{"compound": "Ba2TiSnO6 (barium titanium tin oxide)", "space_group": "Fm-3m", "method": "HSE06", "highest Γ-point phonon frequency of the simulation cell [cm⁻¹]": 774.5}
{"compound": "PtCo2NiGe2 (platinum cobalt nickel germanide)", "space_group": "Pmm2", "method": "MACE-MPA-0 (machine-learned potential)", "highest Γ-point phonon frequency of the simulation cell [cm⁻¹]": 309.4, "mixing energy relative to PtNi3Ge2 and PtCo3Ge2 in the P4mm structure [meV per atom]": 2.993}
{"compound": "NaLiTiF6 (sodium lithium titanium fluoride)", "space_group": "P312", "method": "r2SCAN+D3(BJ)-ATM", "highest Γ-point phonon frequency of the simulation cell [cm⁻¹]": 606.9, "mixing energy relative to Li2TiF6 and Na2TiF6 in the P-31m structure [meV per atom]": 15.47}
{"compound": "InSnSb (indium tin antimonide)", "space_group": "F-43m", "method": "PET-OMAD-S (machine-learned potential)", "highest Γ-point phonon frequency of the simulation cell [cm⁻¹]": 106.1}